Q: What does HSE06 ΔSCF on r²SCAN+rVV10 geometries give for a surface Al atom (bonded to 5 O, and to N of the adsorbate; 0.2 Å below the adsorbate-free surface's top heavy atom) beside intact adsorbed pyridine on pristine (1-102) facet of α-phase Al2O3 (coverage 0.82 per nm²)?
A: The Al 2p3/2 binding energy shift relative to the substrate peak is -0.06 eV.